WMo3S8 [P-6m2], -1% biaxial strain in the (0001) plane by PET-OMat-S+D3(BJ) (machine-learned potential) -> average volume per atom 17.2 A^3/atom
tetragonal Bi₄P [I4/mmm] by MACE-MPA-0 (machine-learned potential) -> average volume per atom 28.6 A^3/atom